Simulation summary

AuGaSe2 in P-4m2, tetragonal by SevenNet-0 (machine-learned potential) -> volume 25.7 Å³/atom